Relaxed structures from a DFT study of P at the coincidence interface of Cu(111) with Ti-terminated TiN(111)

They can include metastable forms and reference structures, such as a clean host or a free molecule. Learned potentials proposed many of the starting structures, and made any amorphous part.

A periodic cell (Cu83N27PTi36), relaxed in r2SCAN with the first 30 atoms held:
147
Lattice="7.5849 4.3791 0 -7.5849 4.3791 0 0 0 24.2582" pbc="T T T"
N 0.834 1.48 19.421
N -1.695 2.94 19.379
N 3.362 2.94 19.379
N -4.223 4.399 19.422
N 0.834 4.399 19.422
N 5.89 4.399 19.422
N -1.695 5.859 19.421
N 3.362 5.859 19.421
N 0.834 7.319 19.379
Ti -2.522 1.507 20.564
Ti 2.535 1.507 20.564
Ti -0.041 2.94 20.564
Ti 5.016 2.94 20.564
Ti -2.522 4.372 20.564
Ti 2.535 4.372 20.564
Ti 0.006 5.886 20.564
Ti 2.488 7.319 20.564
Ti 0.006 8.751 20.564
Cu -0.501 0.865 22.843
Cu -4.088 2.943 22.843
Cu -1.695 2.94 22.771
Cu 0.969 2.943 22.843
Cu 3.362 2.94 22.771
Cu -5.552 5.01 22.843
Cu -0.495 5.01 22.843
Cu 4.561 5.01 22.843
Cu -3.029 5.244 22.843
Cu 2.027 5.244 22.843
Cu -1.56 7.322 22.843
Cu 0.834 7.319 22.771
Cu -2.935 2.188 0.654
Cu -0.42 2.24 0.654
Cu 2.121 2.188 0.654
Cu -6.779 4.391 0.656
Cu -4.22 4.4 0.656
Cu -1.722 4.392 0.654
Cu 0.836 4.399 0.656
Cu 3.334 4.392 0.654
Cu 5.891 4.401 0.656
Cu -2.948 6.619 0.654
Cu -0.406 6.568 0.655
Cu 2.108 6.619 0.655
Cu -1.686 1.481 2.719
Cu 0.837 1.479 2.714
Cu -5.483 3.676 2.719
Cu -2.959 3.665 2.72
Cu -0.429 3.675 2.72
Cu 2.097 3.665 2.719
Cu 4.628 3.675 2.719
Cu -4.213 5.86 2.718
Cu -1.69 5.858 2.714
Cu 0.842 5.858 2.719
Cu 3.366 5.859 2.714
Cu -0.433 8.046 2.719
Cu -0.423 0.751 4.785
Cu -4.219 2.938 4.785
Cu -1.69 2.941 4.778
Cu 0.836 2.94 4.781
Cu 3.367 2.942 4.775
Cu -5.479 5.132 4.779
Cu -2.953 5.127 4.781
Cu -0.425 5.132 4.784
Cu 2.103 5.128 4.781
Cu 4.635 5.132 4.78
Cu -1.691 7.32 4.78
Cu 0.839 7.321 4.77
Cu -2.953 2.218 6.846
Cu -0.424 2.207 6.845
Cu 2.107 2.22 6.837
Cu -6.727 4.397 6.84
Cu -1.678 4.403 6.845
Cu 3.379 4.4 6.837
Cu -2.954 6.587 6.838
Cu -0.423 6.607 6.84
Cu 2.096 6.582 6.84
Cu -4.214 4.401 6.852
Cu 0.844 4.403 6.851
Cu 5.902 4.401 6.851
Cu -1.726 1.49 8.899
Cu 0.862 1.472 8.89
Cu -5.452 3.62 8.92
Cu -0.403 3.63 8.898
Cu 4.648 3.638 8.904
Cu -2.919 3.707 8.9
Cu 2.131 3.698 8.906
Cu -4.244 5.869 8.904
Cu -1.681 5.881 8.89
Cu 0.789 5.868 8.92
Cu 3.356 5.852 8.89
Cu -0.387 8.098 8.92
Cu -0.522 0.938 10.995
Cu -3.999 2.943 10.997
Cu 1.015 2.935 10.975
Cu -0.525 4.946 10.992
Cu -5.552 5.003 10.973
Cu 4.546 4.987 10.969
Cu -3.023 5.287 10.973
Cu 2.039 5.268 10.977
Cu -1.534 7.319 10.977
Cu 3.371 2.943 11.058
Cu 0.843 7.323 11.076
P -1.685 2.939 11.229
Ti -2.515 1.511 13.258
Ti 2.534 1.503 13.257
Ti -0.046 2.938 13.261
Ti 5.022 2.936 13.257
Ti -2.518 4.36 13.258
Ti 2.536 4.371 13.257
Ti 0.011 5.895 13.274
Ti 2.48 7.313 13.275
Ti 0.016 8.74 13.275
N -0.846 1.471 14.423
N -3.386 2.936 14.424
N 1.673 2.938 14.419
N -5.9 4.408 14.423
N -0.848 4.404 14.422
N 4.209 4.401 14.417
N 1.684 5.844 14.423
N -3.377 5.852 14.416
N -0.864 7.317 14.424
Ti 0.836 1.478 15.64
Ti 3.364 2.937 15.642
Ti -4.223 4.398 15.639
Ti 0.836 4.398 15.639
Ti 5.892 4.396 15.639
Ti -1.694 5.858 15.639
Ti 3.362 5.856 15.64
Ti -1.693 2.938 15.658
Ti 0.835 7.317 15.656
N -0.009 0.02 16.915
N -2.536 1.479 16.914
N 2.521 1.48 16.912
N -5.064 2.938 16.915
N -0.009 2.939 16.914
N 5.047 2.938 16.913
N -2.537 4.398 16.914
N 2.52 4.397 16.912
N -0.009 5.857 16.915
Ti -0.85 1.474 18.187
Ti -3.386 2.939 18.186
Ti 1.67 2.939 18.184
Ti -5.906 4.403 18.185
Ti -0.849 4.403 18.186
Ti 4.208 4.404 18.184
Ti -3.378 5.853 18.185
Ti 1.679 5.854 18.186
Ti -0.857 7.319 18.185

A periodic cell (Cu83N27PTi36), relaxed in r2SCAN with the first 30 atoms held:
147
Lattice="7.5849 4.3791 0 -7.5849 4.3791 0 0 0 24.2582" pbc="T T T"
N 0.834 1.48 19.421
N -1.695 2.94 19.379
N 3.362 2.94 19.379
N -4.223 4.399 19.422
N 0.834 4.399 19.422
N 5.89 4.399 19.422
N -1.695 5.859 19.421
N 3.362 5.859 19.421
N 0.834 7.319 19.379
Ti -2.522 1.507 20.564
Ti 2.535 1.507 20.564
Ti -0.041 2.94 20.564
Ti 5.016 2.94 20.564
Ti -2.522 4.372 20.564
Ti 2.535 4.372 20.564
Ti 0.006 5.886 20.564
Ti 2.488 7.319 20.564
Ti 0.006 8.751 20.564
Cu -0.501 0.865 22.843
Cu -4.088 2.943 22.843
Cu -1.695 2.94 22.771
Cu 0.969 2.943 22.843
Cu 3.362 2.94 22.771
Cu -5.552 5.01 22.843
Cu -0.495 5.01 22.843
Cu 4.561 5.01 22.843
Cu -3.029 5.244 22.843
Cu 2.027 5.244 22.843
Cu -1.56 7.322 22.843
Cu 0.834 7.319 22.771
Cu 2.161 2.185 0.65
Cu -2.895 2.183 0.651
Cu -0.381 2.234 0.655
Cu -6.74 4.387 0.655
Cu -4.183 4.396 0.657
Cu -1.683 4.385 0.654
Cu 0.875 4.395 0.659
Cu 3.373 4.387 0.657
Cu 5.931 4.395 0.657
Cu -2.907 6.613 0.654
Cu -0.367 6.564 0.652
Cu 2.149 6.613 0.654
Cu -1.614 1.471 2.722
Cu 0.912 1.472 2.711
Cu -5.413 3.668 2.719
Cu -2.886 3.656 2.716
Cu -0.354 3.666 2.719
Cu 2.172 3.657 2.722
Cu 4.702 3.666 2.719
Cu -1.615 5.847 2.711
Cu 3.439 5.849 2.713
Cu -4.141 5.854 2.716
Cu 0.918 5.852 2.719
Cu -0.355 8.038 2.719
Cu -0.315 0.74 4.779
Cu -4.111 2.927 4.773
Cu -1.58 2.931 4.775
Cu 0.948 2.93 4.781
Cu 3.478 2.93 4.783
Cu -5.372 5.124 4.779
Cu -2.844 5.117 4.771
Cu -0.309 5.12 4.785
Cu 2.213 5.114 4.785
Cu 4.735 5.115 4.788
Cu -1.578 7.306 4.77
Cu 0.949 7.31 4.779
Cu -2.808 2.202 6.831
Cu -0.277 2.191 6.836
Cu 2.256 2.21 6.849
Cu -6.591 4.386 6.84
Cu -4.069 4.383 6.835
Cu -1.539 4.391 6.834
Cu 6.04 4.384 6.841
Cu -2.794 6.568 6.827
Cu -0.273 6.593 6.843
Cu 2.252 6.569 6.835
Cu 0.991 4.386 6.865
Cu 3.509 4.375 6.874
Cu -1.534 1.47 8.89
Cu 1.046 1.466 8.879
Cu -5.288 3.614 8.892
Cu -0.263 3.616 8.877
Cu 4.819 3.603 8.898
Cu -2.758 3.677 8.907
Cu -4.024 5.838 8.872
Cu 3.569 5.844 8.891
Cu -1.463 5.851 8.904
Cu 1.002 5.876 8.906
Cu -0.231 8.084 8.93
Cu 2.254 3.67 8.988
Cu -5.243 4.99 10.932
Cu 4.88 4.994 10.947
Cu -2.713 5.257 10.948
Cu -0.175 0.958 10.969
Cu -3.908 2.946 11.004
Cu -0.16 4.926 10.961
Cu 2.341 5.311 10.967
Cu -1.362 7.303 11.028
Cu -1.56 2.939 11.055
Cu 3.582 2.938 11.052
Cu 1.013 7.335 11.06
P 1.32 2.938 11.179
Ti -0.028 2.938 13.242
Ti -2.54 1.511 13.259
Ti 2.498 1.518 13.255
Ti 5.019 2.937 13.282
Ti -2.539 4.368 13.26
Ti 2.5 4.355 13.257
Ti -0.024 5.899 13.27
Ti 2.487 7.314 13.26
Ti -0.025 8.737 13.272
N -0.861 1.468 14.415
N -3.402 2.938 14.423
N 1.651 2.937 14.449
N -5.922 4.405 14.411
N -0.86 4.41 14.414
N 4.191 4.404 14.411
N 1.664 5.848 14.413
N -3.395 5.851 14.411
N -0.876 7.318 14.442
Ti 0.818 1.475 15.643
Ti -1.702 2.939 15.64
Ti -4.235 4.401 15.636
Ti 0.818 4.402 15.642
Ti 5.875 4.4 15.643
Ti -1.709 5.856 15.644
Ti 3.35 5.856 15.637
Ti 0.826 7.318 15.647
Ti 3.354 2.938 15.652
N -0.017 0.019 16.915
N -2.545 1.482 16.912
N 2.511 1.479 16.912
N -5.072 2.939 16.912
N -0.017 2.939 16.913
N 5.039 2.939 16.916
N -2.546 4.396 16.912
N 2.51 4.399 16.913
N -0.017 5.859 16.915
Ti -0.854 1.476 18.185
Ti -3.389 2.939 18.183
Ti 1.668 2.939 18.183
Ti -5.909 4.403 18.186
Ti -0.853 4.402 18.185
Ti 4.203 4.404 18.185
Ti -3.382 5.854 18.186
Ti 1.676 5.854 18.186
Ti -0.86 7.318 18.185

A periodic cell (Cu84N27PTi36), relaxed in r2SCAN with the first 30 atoms held:
148
Lattice="7.5849 4.3791 0 -7.5849 4.3791 0 0 0 24.2582" pbc="T T T"
N 0.834 1.48 19.421
N -1.695 2.94 19.379
N 3.362 2.94 19.379
N -4.223 4.399 19.422
N 0.834 4.399 19.422
N 5.89 4.399 19.422
N -1.695 5.859 19.421
N 3.362 5.859 19.421
N 0.834 7.319 19.379
Ti -2.522 1.507 20.564
Ti 2.535 1.507 20.564
Ti -0.041 2.94 20.564
Ti 5.016 2.94 20.564
Ti -2.522 4.372 20.564
Ti 2.535 4.372 20.564
Ti 0.006 5.886 20.564
Ti 2.488 7.319 20.564
Ti 0.006 8.751 20.564
Cu -0.501 0.865 22.843
Cu -4.088 2.943 22.843
Cu -1.695 2.94 22.771
Cu 0.969 2.943 22.843
Cu 3.362 2.94 22.771
Cu -5.552 5.01 22.843
Cu -0.495 5.01 22.843
Cu 4.561 5.01 22.843
Cu -3.029 5.244 22.843
Cu 2.027 5.244 22.843
Cu -1.56 7.322 22.843
Cu 0.834 7.319 22.771
Cu -2.934 2.186 0.641
Cu -0.418 2.241 0.644
Cu 2.121 2.188 0.644
Cu -6.78 4.395 0.644
Cu -4.219 4.401 0.647
Cu -1.722 4.391 0.642
Cu 0.835 4.402 0.648
Cu 3.332 4.393 0.642
Cu 5.892 4.4 0.647
Cu -2.95 6.621 0.641
Cu -0.405 6.57 0.641
Cu 2.109 6.622 0.642
Cu -1.683 1.48 2.699
Cu 0.837 1.481 2.702
Cu -5.485 3.68 2.699
Cu -2.955 3.663 2.699
Cu -0.426 3.674 2.699
Cu 2.094 3.666 2.7
Cu 4.621 3.674 2.699
Cu -4.217 5.86 2.699
Cu -1.691 5.86 2.683
Cu 0.843 5.868 2.698
Cu 3.365 5.86 2.686
Cu -0.432 8.05 2.7
Cu -4.216 2.943 4.74
Cu -2.953 5.13 4.737
Cu -0.422 5.136 4.735
Cu 2.103 5.135 4.74
Cu 4.63 5.133 4.74
Cu -1.694 7.323 4.736
Cu -0.421 0.754 4.768
Cu -1.678 2.934 4.753
Cu 0.836 2.939 4.769
Cu 3.351 2.94 4.755
Cu -5.483 5.138 4.769
Cu 0.842 7.34 4.753
Cu -2.955 2.215 6.79
Cu -4.211 4.396 6.798
Cu -1.676 4.394 6.772
Cu 0.852 4.413 6.796
Cu 3.371 4.413 6.791
Cu 5.888 4.41 6.797
Cu -2.965 6.594 6.771
Cu -0.416 6.611 6.771
Cu 2.112 6.594 6.788
Cu -0.411 2.2 6.859
Cu 2.087 2.217 6.862
Cu -6.733 4.424 6.859
Cu -2.919 3.669 8.835
Cu -0.371 3.702 8.833
Cu 4.612 3.655 8.832
Cu -4.215 5.813 8.835
Cu -1.685 5.868 8.751
Cu 0.838 5.899 8.827
Cu -0.468 8.087 8.834
Cu -1.747 1.52 8.87
Cu -5.473 3.608 8.868
Cu 2.166 3.716 8.873
Cu 3.373 5.867 8.877
Cu 0.845 1.487 9.072
Cu -2.772 5.053 10.845
Cu -0.426 5.334 10.832
Cu -1.846 7.225 10.843
Cu -3.495 2.651 11.049
Cu -1.234 3.095 11.045
Cu 4.026 4.653 11.049
Cu 1.998 5.894 11.046
Cu 0.497 7.648 11.044
Cu -1.226 0.709 11.082
Cu 3.261 2.478 11.05
Cu 1.189 3.663 11.08
Cu -5.02 4.461 11.081
P 0.847 1.476 11.408
Ti 5.026 2.952 13.245
Ti -2.539 4.366 13.245
Ti 0.019 5.867 13.242
Ti 0.01 0.02 13.311
Ti -2.547 1.486 13.273
Ti 2.51 1.489 13.315
Ti -0.013 2.917 13.312
Ti 2.536 4.401 13.272
Ti 2.519 7.3 13.271
N -0.851 1.472 14.45
N -3.381 2.939 14.433
N 1.675 2.939 14.45
N -5.904 4.397 14.449
N -0.854 4.413 14.41
N 4.21 4.396 14.432
N -3.362 5.851 14.413
N 1.676 5.852 14.431
N -0.863 7.303 14.411
Ti -4.217 4.394 15.648
Ti 0.834 4.402 15.646
Ti 5.888 4.394 15.647
Ti -1.692 5.856 15.629
Ti 3.363 5.856 15.648
Ti 0.835 1.477 15.684
Ti -1.696 2.941 15.654
Ti 3.368 2.938 15.654
Ti 0.834 7.312 15.653
N -0.011 0.014 16.923
N -2.536 1.478 16.919
N 2.524 1.479 16.923
N -5.065 2.938 16.919
N -0.011 2.941 16.923
N 5.05 2.935 16.916
N -2.535 4.4 16.916
N 2.519 4.397 16.918
N -0.011 5.857 16.916
Ti -0.851 1.474 18.192
Ti -3.385 2.939 18.187
Ti 1.672 2.94 18.191
Ti -5.905 4.401 18.192
Ti -0.85 4.403 18.187
Ti 4.207 4.403 18.187
Ti -3.378 5.854 18.186
Ti 1.679 5.854 18.187
Ti -0.857 7.317 18.186

A periodic cell (Cu84N27PTi36), relaxed in r2SCAN with the first 30 atoms held:
148
Lattice="7.5849 4.3791 0 -7.5849 4.3791 0 0 0 24.2582" pbc="T T T"
N 0.834 1.48 19.421
N -1.695 2.94 19.379
N 3.362 2.94 19.379
N -4.223 4.399 19.422
N 0.834 4.399 19.422
N 5.89 4.399 19.422
N -1.695 5.859 19.421
N 3.362 5.859 19.421
N 0.834 7.319 19.379
Ti -2.522 1.507 20.564
Ti 2.535 1.507 20.564
Ti -0.041 2.94 20.564
Ti 5.016 2.94 20.564
Ti -2.522 4.372 20.564
Ti 2.535 4.372 20.564
Ti 0.006 5.886 20.564
Ti 2.488 7.319 20.564
Ti 0.006 8.751 20.564
Cu -0.501 0.865 22.843
Cu -4.088 2.943 22.843
Cu -1.695 2.94 22.771
Cu 0.969 2.943 22.843
Cu 3.362 2.94 22.771
Cu -5.552 5.01 22.843
Cu -0.495 5.01 22.843
Cu 4.561 5.01 22.843
Cu -3.029 5.244 22.843
Cu 2.027 5.244 22.843
Cu -1.56 7.322 22.843
Cu 0.834 7.319 22.771
Cu -2.907 2.17 0.635
Cu -0.39 2.225 0.644
Cu 2.151 2.171 0.637
Cu -6.752 4.376 0.644
Cu -4.194 4.382 0.644
Cu -1.696 4.374 0.643
Cu 0.864 4.385 0.646
Cu 3.362 4.372 0.644
Cu 5.921 4.383 0.644
Cu -0.376 6.55 0.64
Cu -2.916 6.601 0.642
Cu 2.136 6.601 0.642
Cu -1.636 1.451 2.689
Cu 0.889 1.455 2.691
Cu -5.436 3.642 2.693
Cu -2.909 3.631 2.693
Cu -0.374 3.65 2.698
Cu 2.149 3.633 2.699
Cu 4.686 3.638 2.697
Cu -4.16 5.827 2.688
Cu -1.633 5.826 2.693
Cu 0.896 5.831 2.703
Cu 3.417 5.823 2.686
Cu -0.378 8.014 2.699
Cu -0.355 0.712 4.741
Cu -4.149 2.888 4.738
Cu -1.608 2.902 4.73
Cu 3.448 2.89 4.736
Cu -5.409 5.085 4.731
Cu -2.872 5.085 4.738
Cu 4.71 5.078 4.734
Cu 0.91 2.908 4.761
Cu -0.339 5.095 4.766
Cu 2.179 5.08 4.756
Cu -1.599 7.269 4.762
Cu 0.914 7.277 4.756
Cu -2.835 2.149 6.751
Cu -0.333 2.151 6.806
Cu 2.204 2.156 6.772
Cu -4.12 4.344 6.766
Cu -1.573 4.337 6.787
Cu 3.486 4.33 6.782
Cu 5.995 4.342 6.813
Cu -6.666 4.355 6.785
Cu -2.834 6.537 6.796
Cu 2.192 6.522 6.808
Cu 0.941 4.359 6.861
Cu -0.297 6.536 6.863
Cu 0.998 1.433 8.83
Cu -5.409 3.628 8.777
Cu -2.836 3.564 8.775
Cu 2.3 3.612 8.818
Cu -1.556 5.736 8.83
Cu -4.074 5.806 8.794
Cu 3.52 5.811 8.757
Cu -1.565 1.393 8.896
Cu -0.286 3.519 8.887
Cu 4.78 3.603 8.92
Cu -0.342 8.004 8.906
Cu 0.959 5.782 9.054
Cu -4.312 2.938 10.82
Cu -2.865 4.857 10.803
Cu -5.24 5.156 10.852
Cu -1.997 2.575 11.034
Cu 3.902 2.658 11.036
Cu 3.664 4.993 11.047
Cu 0.114 1.517 11.092
Cu 1.645 3.262 11.096
Cu -0.465 4.393 11.101
Cu 5.911 4.445 11.088
Cu -1.264 6.584 11.1
Cu 0.797 7.764 11.053
P 1.516 5.631 11.329
Ti 2.496 1.514 13.248
Ti -2.515 4.394 13.236
Ti 2.486 7.294 13.248
Ti -0.033 0.021 13.285
Ti -2.547 1.472 13.274
Ti -0.032 2.938 13.289
Ti 5.046 2.966 13.285
Ti 2.501 4.398 13.319
Ti 0.001 5.875 13.306
N -0.868 1.481 14.44
N -3.393 2.943 14.403
N 1.658 2.937 14.447
N -5.916 4.405 14.406
N -0.861 4.403 14.439
N 4.199 4.404 14.448
N -3.386 5.858 14.399
N 1.673 5.863 14.482
N -0.861 7.331 14.452
Ti 0.832 1.482 15.649
Ti -1.709 2.948 15.648
Ti -4.229 4.404 15.622
Ti -1.706 5.859 15.647
Ti 3.355 2.935 15.656
Ti 0.821 4.395 15.667
Ti 5.882 4.403 15.661
Ti 3.36 5.866 15.66
Ti 0.83 7.33 15.665
N -0.013 0.022 16.924
N -2.541 1.485 16.924
N 2.516 1.477 16.915
N -5.067 2.946 16.917
N -0.018 2.938 16.922
N 5.041 2.939 16.922
N -2.546 4.402 16.913
N 2.517 4.4 16.923
N -0.015 5.863 16.923
Ti -0.852 1.476 18.189
Ti -3.389 2.942 18.186
Ti 1.67 2.939 18.19
Ti -5.906 4.405 18.187
Ti -0.853 4.405 18.19
Ti 4.205 4.403 18.192
Ti -3.381 5.853 18.185
Ti 1.677 5.855 18.192
Ti -0.86 7.318 18.192

A periodic cell (Cu84N27PTi36), relaxed in r2SCAN with the first 30 atoms held:
148
Lattice="7.5849 4.3791 0 -7.5849 4.3791 0 0 0 24.2582" pbc="T T T"
N 0.834 1.48 19.421
N -1.695 2.94 19.379
N 3.362 2.94 19.379
N -4.223 4.399 19.422
N 0.834 4.399 19.422
N 5.89 4.399 19.422
N -1.695 5.859 19.421
N 3.362 5.859 19.421
N 0.834 7.319 19.379
Ti -2.522 1.507 20.564
Ti 2.535 1.507 20.564
Ti -0.041 2.94 20.564
Ti 5.016 2.94 20.564
Ti -2.522 4.372 20.564
Ti 2.535 4.372 20.564
Ti 0.006 5.886 20.564
Ti 2.488 7.319 20.564
Ti 0.006 8.751 20.564
Cu -0.501 0.865 22.843
Cu -4.088 2.943 22.843
Cu -1.695 2.94 22.771
Cu 0.969 2.943 22.843
Cu 3.362 2.94 22.771
Cu -5.552 5.01 22.843
Cu -0.495 5.01 22.843
Cu 4.561 5.01 22.843
Cu -3.029 5.244 22.843
Cu 2.027 5.244 22.843
Cu -1.56 7.322 22.843
Cu 0.834 7.319 22.771
Cu -2.935 2.188 0.641
Cu -0.419 2.239 0.643
Cu 2.123 2.187 0.644
Cu -6.781 4.391 0.642
Cu -1.725 4.389 0.644
Cu 0.835 4.399 0.644
Cu 3.333 4.393 0.643
Cu 5.891 4.4 0.647
Cu -2.95 6.62 0.642
Cu -0.409 6.566 0.643
Cu 2.106 6.621 0.643
Cu -4.222 4.399 0.652
Cu -1.687 1.481 2.697
Cu 0.841 1.478 2.693
Cu -5.489 3.676 2.705
Cu -2.963 3.663 2.706
Cu -0.43 3.672 2.695
Cu 2.097 3.668 2.695
Cu 4.625 3.675 2.697
Cu -4.213 5.86 2.705
Cu -1.697 5.853 2.693
Cu 0.837 5.859 2.694
Cu 3.361 5.863 2.693
Cu -0.434 8.044 2.697
Cu -0.422 0.753 4.743
Cu -1.687 2.94 4.746
Cu 0.843 2.942 4.746
Cu 3.363 2.947 4.747
Cu -0.428 5.123 4.746
Cu 2.095 5.135 4.747
Cu 4.625 5.135 4.743
Cu -1.694 7.313 4.743
Cu 0.832 7.316 4.746
Cu -4.229 2.945 4.766
Cu -5.475 5.134 4.765
Cu -2.957 5.12 4.767
Cu -2.943 2.233 6.788
Cu -0.405 2.218 6.794
Cu 2.106 2.224 6.816
Cu -6.731 4.383 6.789
Cu -1.677 4.392 6.817
Cu 0.84 4.401 6.819
Cu 3.354 4.415 6.794
Cu 5.896 4.401 6.777
Cu -2.975 6.588 6.789
Cu -0.429 6.572 6.793
Cu 2.092 6.587 6.816
Cu -4.216 4.401 6.868
Cu 0.845 1.411 8.812
Cu -1.656 1.506 8.798
Cu 4.597 3.687 8.8
Cu -1.75 5.893 8.812
Cu 3.428 5.9 8.812
Cu -0.421 8.012 8.8
Cu -5.46 3.582 8.92
Cu -2.883 3.735 8.921
Cu -0.393 3.666 8.901
Cu 2.095 3.701 8.899
Cu 0.821 5.84 8.897
Cu -4.304 5.891 8.919
Cu -0.421 0.585 10.844
Cu 4.779 5.216 10.84
Cu -1.834 7.403 10.844
Cu 1.257 2.276 11.034
Cu -1.279 2.749 11.045
Cu 3.331 3.394 11.045
Cu -1.216 5.105 11.036
Cu 2.474 5.815 11.034
Cu 0.467 7.055 11.046
Cu -3.568 3.179 11.14
Cu -5.602 4.441 11.143
Cu -3.494 5.574 11.142
P 0.832 4.401 11.323
Ti -2.539 1.504 13.248
Ti 5.028 2.918 13.249
Ti -7.566 4.384 13.249
Ti 2.537 1.479 13.29
Ti -5.074 2.947 13.29
Ti -0.01 2.954 13.287
Ti -2.54 4.381 13.29
Ti 2.505 4.382 13.287
Ti 0.01 5.848 13.288
N -0.852 1.465 14.41
N -3.383 2.931 14.441
N 1.673 2.939 14.443
N -5.909 4.402 14.441
N -0.845 4.398 14.443
N 4.216 4.4 14.41
N 1.677 5.85 14.443
N -3.372 5.854 14.442
N -0.86 7.323 14.411
Ti 0.834 1.475 15.648
Ti 5.892 4.397 15.628
Ti -1.694 5.859 15.648
Ti 3.367 5.856 15.647
Ti -1.694 2.933 15.653
Ti 3.368 2.939 15.654
Ti -4.222 4.396 15.655
Ti 0.836 4.397 15.672
Ti 0.831 7.32 15.653
N -0.012 0.019 16.915
N -2.535 1.475 16.915
N 2.519 1.48 16.92
N -5.067 2.936 16.92
N -0.011 2.936 16.922
N 5.051 2.941 16.915
N -2.534 4.397 16.92
N 2.522 4.397 16.922
N -0.009 5.86 16.922
Ti -0.85 1.474 18.186
Ti -3.385 2.938 18.188
Ti 1.671 2.938 18.191
Ti -5.907 4.403 18.188
Ti -0.85 4.403 18.191
Ti 4.207 4.403 18.186
Ti -3.378 5.854 18.188
Ti 1.68 5.854 18.191
Ti -0.857 7.318 18.187

A periodic cell (Cu84N27PTi36), relaxed in r2SCAN with the first 30 atoms held:
148
Lattice="7.5849 4.3791 0 -7.5849 4.3791 0 0 0 24.2582" pbc="T T T"
N 0.834 1.48 19.421
N -1.695 2.94 19.379
N 3.362 2.94 19.379
N -4.223 4.399 19.422
N 0.834 4.399 19.422
N 5.89 4.399 19.422
N -1.695 5.859 19.421
N 3.362 5.859 19.421
N 0.834 7.319 19.379
Ti -2.522 1.507 20.564
Ti 2.535 1.507 20.564
Ti -0.041 2.94 20.564
Ti 5.016 2.94 20.564
Ti -2.522 4.372 20.564
Ti 2.535 4.372 20.564
Ti 0.006 5.886 20.564
Ti 2.488 7.319 20.564
Ti 0.006 8.751 20.564
Cu -0.501 0.865 22.843
Cu -4.088 2.943 22.843
Cu -1.695 2.94 22.771
Cu 0.969 2.943 22.843
Cu 3.362 2.94 22.771
Cu -5.552 5.01 22.843
Cu -0.495 5.01 22.843
Cu 4.561 5.01 22.843
Cu -3.029 5.244 22.843
Cu 2.027 5.244 22.843
Cu -1.56 7.322 22.843
Cu 0.834 7.319 22.771
Cu -2.934 2.19 0.642
Cu -0.42 2.243 0.642
Cu 2.122 2.186 0.642
Cu -6.781 4.393 0.642
Cu -4.222 4.4 0.648
Cu -1.723 4.395 0.645
Cu 0.837 4.401 0.648
Cu 3.334 4.391 0.643
Cu 5.891 4.402 0.648
Cu -2.947 6.62 0.644
Cu -0.408 6.567 0.644
Cu 2.106 6.621 0.642
Cu -1.686 1.489 2.699
Cu 0.836 1.481 2.688
Cu -5.493 3.674 2.7
Cu -2.961 3.671 2.701
Cu -0.43 3.68 2.7
Cu 2.101 3.663 2.699
Cu 4.63 3.674 2.7
Cu -4.213 5.859 2.7
Cu -1.692 5.86 2.703
Cu 0.838 5.86 2.7
Cu 3.365 5.86 2.684
Cu -0.435 8.045 2.7
Cu -0.427 0.756 4.742
Cu -4.223 2.943 4.738
Cu 0.839 2.942 4.742
Cu -5.484 5.133 4.742
Cu 2.103 5.129 4.738
Cu 4.633 5.135 4.737
Cu 3.377 2.933 4.755
Cu -1.687 2.96 4.754
Cu -2.95 5.133 4.77
Cu -0.427 5.138 4.77
Cu -1.693 7.318 4.771
Cu 0.822 7.319 4.756
Cu -2.945 2.231 6.772
Cu -0.417 2.214 6.79
Cu 2.101 2.214 6.792
Cu -6.744 4.412 6.792
Cu -4.226 4.409 6.798
Cu 0.844 4.396 6.799
Cu 3.38 4.393 6.774
Cu 5.907 4.412 6.798
Cu 2.09 6.593 6.773
Cu -1.678 4.424 6.86
Cu -2.941 6.578 6.861
Cu -0.442 6.596 6.863
Cu -1.691 1.52 8.829
Cu -5.502 3.654 8.834
Cu -2.997 3.707 8.835
Cu 2.137 3.669 8.837
Cu 4.684 3.701 8.835
Cu 0.84 5.813 8.838
Cu 3.371 5.867 8.751
Cu 0.843 1.488 8.879
Cu -0.416 3.608 8.87
Cu -4.277 5.898 8.872
Cu -0.364 8.096 8.875
Cu -1.684 5.865 9.073
Cu -4.372 2.847 10.843
Cu 2.283 5.055 10.845
Cu 4.629 5.334 10.833
Cu -0.531 1.508 11.047
Cu 1.554 2.655 11.05
Cu 3.815 3.095 11.045
Cu -2.027 3.267 11.042
Cu -6.081 4.658 11.049
Cu 6.239 3.66 11.078
Cu 0.035 4.467 11.081
Cu -3.749 5.087 11.082
Cu 0.734 6.864 11.05
P -1.681 5.857 11.41
Ti -2.508 1.489 13.242
Ti -5.087 2.952 13.245
Ti 2.518 4.366 13.245
Ti 0.008 0.021 13.271
Ti 2.51 1.487 13.272
Ti -0.009 2.921 13.27
Ti 5.044 2.916 13.312
Ti -2.518 4.399 13.311
Ti -0.018 5.869 13.316
N -0.851 1.473 14.431
N -3.391 2.924 14.411
N 1.675 2.939 14.432
N -5.903 4.397 14.432
N -0.847 4.397 14.449
N 4.203 4.413 14.409
N -3.379 5.852 14.45
N 1.695 5.851 14.413
N -0.853 7.319 14.45
Ti 0.835 1.477 15.648
Ti -4.225 4.394 15.647
Ti 0.84 4.394 15.648
Ti 5.891 4.402 15.646
Ti 3.365 5.856 15.629
Ti -1.694 2.933 15.653
Ti 3.361 2.941 15.654
Ti -1.693 5.857 15.684
Ti 0.841 7.318 15.655
N -0.009 0.018 16.918
N -2.539 1.478 16.916
N 2.521 1.479 16.919
N -5.063 2.935 16.916
N -0.009 2.939 16.919
N 5.046 2.941 16.923
N -2.538 4.394 16.923
N 2.522 4.401 16.916
N -0.004 5.858 16.923
Ti -0.85 1.476 18.187
Ti -3.385 2.938 18.186
Ti 1.672 2.939 18.187
Ti -5.906 4.403 18.187
Ti -0.848 4.401 18.192
Ti 4.207 4.403 18.187
Ti -3.379 5.853 18.192
Ti 1.679 5.854 18.186
Ti -0.856 7.32 18.192
